We ran HSE06 on Fe5Co(11-20) (P-3m1) (7.9 Å film) and found that its magnetic moment is 2.7 μB per atom.

We ran PBEsol+SOC on U2Sb2BiAs (P-4m2) and found that its magnetic moment is 0.4 μB per atom.

When TiFeIrGa(110) (F-43m) (6.3 Å film) is calculated with PBEsol, the magnetic moment is 0.3 μB per atom.

We ran r²SCAN on HfMnIrRh(110) (F-43m) (6.6 Å film) and found that its magnetic moment is 1.1 μB per atom.